DFT results

Q: What does r2SCAN+rVV10 give for RuCpEt(CO)2 adsorbed on dried amorphous SiO2, with strained, exposed Si and 1.4 free OH per nm² (molecular adsorption, coverage 0.69 nm⁻²) (remark: one small patch, and a learned potential made the glass; the surface is metastable, as it has a lower form)?
A: The closest H···O hydrogen-bonding contact, surface O-H as donor is 2.03 Å, the largest change in Ru–C bond distance upon adsorption is 0.021 Å and the largest change in C-C bond length on adsorption is 0.011 Å.

Task: estimate the r2SCAN+rVV10 result for the band of the skeletal bend at C bonded to two C and N (mixed with the skeletal bend at CH bonded to two C; the 2nd highest in wavenumber of 4 such; one mode per cell) at the reacting site after the step OH* + aniline → NHPh* + H2O on HfO2(-111) (monoclinic, hydroxylated, terminal OH 2.3/nm², bridging OH 2.3/nm²) (1.3 nm² surface cell) (remark: such values missed their lab check in r2SCAN+rVV10; the product may have lower forms).
Answer: harmonic frequency 558 cm^-1

Task: estimate the LAK on r2SCAN geometries result for a Zn atom (bonded to 4 O; 3.31 Å from the defect) at interstitial H (charge +1; as a hydroxyl; nearest metals Zn at 2.5 Å, Zn at 2.5 Å, Zn at 2.6 Å, Zn at 2.7 Å and Ga at 3.2 Å) in non-crystalline In–Ga–Zn oxide with [In]:[Ga]:[Zn] = 1:1:4 (remark: such values missed their lab check; a learned potential made the glass).
Answer: ⁶⁷Zn quadrupole coupling constant (C_Q) 23.9 MHz

Q: What does optB88-vdW//rev-vdW-DF2 give for MoSi2(s) formation via MoCl4(g) + 4 SiH3Cl(g) → MoSi2(s) + 2 SiCl4(g) + 6 H2(g) (remark: this method missed its lab check, putting depositions too far uphill)?
A: The E_elec(products) − E_elec(reactants) is -3.95 eV, the reaction free energy ΔG(T = 200 °C, pi = 1 bar for each gas) is -5.01 eV, the reaction free energy ΔG(T = 300 °C, pi = 1 bar for each gas) is -5.19 eV and the reaction free energy ΔG(T = 400 °C, pi = 1 bar for each gas) is -5.38 eV.